DFT results

r²SCAN predicts that an In atom (with a share of the trapped electrons; neighbours O at 2.20, 2.24, 2.26 and 2.34 Å; nearest metal Zn at 2.70 Å; 3.88 Å from the defect) at interstitial H (charge -1; as a hydroxyl; nearest metals In at 2.5 Å, In at 2.7 Å, Ga at 2.9 Å, In at 3.0 Å and Ga at 3.0 Å) in amorphous InGaZnO4 of low density (5.53 g/cm³) (remark: such values missed their lab check, which had only other elements; a learned potential made the glass; it may ionize in a larger cell; metals trap two of the electrons, and in HSE06 such forms are almost never as stable as charge +1) has a quadrupole coupling C_Q of ¹¹⁵In of -184 MHz and a field-gradient asymmetry η of 0.49.

PBEsol on HSE06 geometries predicts that a F–N defect pair (F_O–N_O) in monoclinic hafnium dioxide (charge +1, spin 1/2, on the O site with 3 Hf at a mean 2.08 Å and the O site with 3 Hf at a mean 2.08 Å, about C1 symmetry, nucleus: Hf with 5 O at 2.06 to 2.19 Å, 1 N at 2.10 Å and 1 F at 2.17 Å, 2.1 Å from the atom with the most spin) (remark: this charge is never the stable one) has a net spin on the atom (in its Voronoi cell) of 0.013 electrons.

rev-vdW-DF2 predicts that ZnCl2 adsorbed on the bare (111) facet of Cu (coverage 1.14 × 10¹⁴ cm⁻², molecular state) (remark: at best metastable, as a reacted form is lower in r2SCAN+rVV10) has a shortest bond from adsorbate Zn to surface Cu of 2.46 Å.

rev-vdW-DF2 predicts that CO2(ads) → CO(ads) + O(ads) on Ir(111) at an O precoverage of 9.7 nm⁻² (in-plane cell area 1.03 nm²) (remark: not checked against measurements; the layer rearranges into a higher form than its reference, and a lower one may exist; the search may have missed a lower arrangement of the layer) has a reaction energy (each species adsorbed separately) of 1.04 eV.

rev-vdW-DF2 gives the CCHCCH2O/Ru(10-11) adsorption system a shortest bond from adsorbate C to surface Ru of 1.98 Å, a shortest bond from adsorbate O to surface Ru of 2.09 Å, a longest C-C bond length within the adsorbate of 1.49 Å, a longest C-H bond length within the adsorbate of 1.11 Å and a C-O bond length within the adsorbate of 1.43 Å.

r2SCAN ΔSCF on r2SCAN+rVV10 geometries predicts that a C atom (in C4H10Ga; bonded to 3 H and C; C-C 1.53 Å) of reacted GaEt3 (split into C4H10Ga (on Al and O) and C2H5 (on Al)) on bare α-Al2O3(0001) (coverage 0.73 per nm²) (remark: its lab check passed, but had no case like this; other products may be lower) has a core-level C 1s binding energy (from the vacuum level of the adsorbate-free surface, calibrated to one measured line) of 290.97 eV.

r2SCAN on HSE06 geometries predicts that a F–vacancy defect pair (F_O–V_Zn) in wurtzite zinc(II) oxide (charge +1, spin 1, about Cs symmetry, nucleus: Zn with 4 O at 1.94 to 2.00 Å, 2.0 Å from the atom with the most spin, mean of 2 alike) (remark: the isotropic part lacks core polarization) has an isotropic ⁶⁷Zn hyperfine coupling a of -9.79 MHz and an axial ⁶⁷Zn hyperfine coupling b (A∥ = a + 2b) of -1.01 MHz.

r²SCAN gives interstitial lithium at an a-type threading edge dislocation (TED) in gallium(III) nitride in P6_3mc, hexagonal (Burgers vector 1/3⟨11-20⟩, line along [0001], glide plane (1-100), core structure: 5/7 ring, one defect per 10.4 Å of line) (remark: this method missed its lab check in Si) a binding energy to the dislocation (positive if they attract, charge +1) of 1.87 eV.

HSE06 gives isolated F adatom on an unsupported GaSe monolayer (remark: the same atoms are lower as another defect; such values missed their lab check) a transition level above valence band (+1/0) of 0.94 eV, a transition level below conduction band (+1/0) of 1.91 eV, a transition level relative to the vacuum level (+1/0) of -5.37 eV, a transition level above valence band (0/-1) of 1.61 eV, a transition level below conduction band (0/-1) of 1.24 eV and a transition level relative to the vacuum level (0/-1) of -4.70 eV.

r2SCAN+rVV10 gives HfCp(NMe2)3 adsorbed on 4H-SiC(0001), with one H on each top Si atom (coverage 1.02 × 10¹⁴ cm⁻², molecular state) a shortest nonbonded distance from adsorbate H to surface H of 2.25 Å, a largest change in Hf-C bond length on adsorption of -0.049 Å and a largest change in Hf-N bond length on adsorption of 0.021 Å.

optB88-vdW//r2SCAN+rVV10 gives H2 adsorbed on a full inhibitor layer of butylphosphonic acid (bound by BuPO3H2 + OH* → PC4H10O3* + H2O; 3.4 per nm²) on non-crystalline TiO2 with 4.1 surface OH groups per square nanometer (A = 1.46 nm² per cell) (remark: r2SCAN+rVV10 missed its lab check on layers' densities and losses; one patch of a glass that a learned potential made) a molecular adsorption energy (negative if bound) of -0.14 eV.

LC-ωPBE-D3(BJ)/SMD//B3LYP-D4 predicts that the aqueous cleavage of the Si-Si bond of SiH(OSiH3)2-SiH3 (a cluster model of silicon's native oxide) by water (associative mechanism, in pure water, 3 extra water molecules treated explicitly) (remark: this method missed its lab check; the change with temperature is unreliable) has a log10 of the Eyring rate per bond in s⁻¹ (80 °C, in pure water) of -5.2 and a log10 of the Eyring rate per bond in s⁻¹ (160 °C, in pure water) of -3.6.

ωB97M-V/SMD//B3LYP-D4 predicts that TS2 for Ge–Si cleavage in Ge(SiH3)3-SiH3 (SiGe cluster model) by F⁻ in water (3 further explicit waters, etchant at 1 mol/L, direct path with no adduct; at this point: Ge-O forms and H transfer) has an intrinsic atomic orbital charge on the central Ge of 0.33 e, an intrinsic atomic orbital charge on the leaving Si of -0.05 e and a Ge-O Wiberg bond order (forming bond) of 0.29.

DD-PBE0 on r2SCAN geometries predicts that Ga interstitial in hydrogenated amorphous silicon (a-Si:H, 10 at.% H) (q = +1 e, Fermi level in mid-gap, arithmetic mean over the global-minimum sites of the cells) (remark: not checked against measurements; a learned potential made the glass) has a solution energy (against a free Ga atom) of -2.55 eV.

RPBE on rescaled rev-vdW-DF2 geometries gives In in place of one Mo atom 4.6 Å below the Mo(100) surface (remark: the same calculation in rev-vdW-DF2 missed its lab check on pure metals) a substitution energy (In taken from gaseous InH3 minus 3/2 H2, Mo returned to solid Mo) of -0.23 eV.

PBEsol + Boltzmann transport with a constant mean free path gives YGaI in P-3m1, trigonal (relaxed using the r2SCAN functional) (remark: not checked against measurements; without dispersion, so weakly bound layers or chains may lie too far apart) a transverse orbital magnetoresistance Δρ/ρ (averaged over three axes, with field times mean free path at 100 T nm) of 1.0 %, a transverse orbital magnetoresistance Δρ/ρ (averaged over three axes, with field times mean free path at 1000 T nm) of 46 %, a longitudinal orbital magnetoresistance Δρ/ρ (averaged over three axes, with field times mean free path at 100 T nm) of 0.11 % and a longitudinal orbital magnetoresistance Δρ/ρ (averaged over three axes, with field times mean free path at 1000 T nm) of 2.8 %.